{"compound": "fcc Cu Σ9 (221)[1-10] symmetrical tilt grain boundary with Bi impurity", "system": "one solute atom per 0.77 nm²", "method": "RPBE", "remark": "the same calculation in r2SCAN missed its lab check", "energy change on moving the solute from a substitutional site in bulk Cu to the most stable segregation site [eV]": -0.55}